PBEsol run on CuHg2AlSe4 (space group I-42m) finished: bulk modulus = 60 GPa
PBEsol+DMFT run on Mn6ZnGe (space group P-6m2) finished: largest paramagnetic-state d-shell local moment at long times = 3.347 μB, largest instantaneous d-shell magnetic moment = 3.544 μB
PBEsol run on ordered ZnTe0.5Se0.5 (space group P-4m2) finished: ΔEf = -0.5 eV atom⁻¹
r²SCAN run on CoPtPd6Si8 (space group Pm), on the lattice of CoPtNi6Si8 finished: density of states N(E) averaged over approximately EF ± 0.4 eV = 0.198 states/eV per atom
PET-OMat-S (machine-learned potential) run on Co3Ni7 (space group Amm2), +2% uniaxial strain along [100] finished: average volume per atom = 11 Å3/atom
HSE06 run on SrAu4In2 (space group I4/mmm) finished: ΔEf = -0.5 eV atom⁻¹
LDA run on ordered Cr3Sn0.5Si0.5 (space group P-3) (remark: doubtful: it includes the strain energy of another functional's geometry) finished: energy relative to the ordered Pm-3 structure = -11.31 meV per atom
vdW-DF3-opt2 run on Zr4TaN4 (space group I4/m) finished: density of states N(E) averaged over approximately EF ± 0.2 eV = 0.321 states/eV per atom
LDA run on PbSe (space group I4/mmm) finished: lowest photon energy hν with α ≥ 10 μm⁻¹ = 1.080 eV, reflectivity R(λ = 589 nm) = 56.56 %, refractive index n (λ = 589 nm) = 5.707, extinction coefficient at 589 nm = 2.751, refractive index n (λ = 193 nm) = 1.320, extinction coefficient at 193 nm = 1.299; vs experiment: PbSe (Fm-3m): refractive index = 4.7 (at 10600 nm, 298 K)
PET-MAD-S 1.6 (machine-learned potential) run on Pb2SrCaSe4 (space group P2/m) finished: average volume per atom = 29 Å3/atom
HSE06 run on CrRhPtPd (space group P4mm) (remark: doubtful: it includes the strain energy of another functional's geometry) finished: ΔEf = -0.3 eV atom⁻¹
r²SCAN run on CSi4 (space group I41/amd) finished: bulk modulus = 122 GPa